First-principles data

BaPbHfZrO6 (space group Pmmm, No. 47) (-1% [010] uniaxial strain) was studied in GGA-PBEsol, where its strain-induced change in total energy equals 0.998 meV per atom and its σ_uniaxial (tensile > 0) equals -2.247 GPa.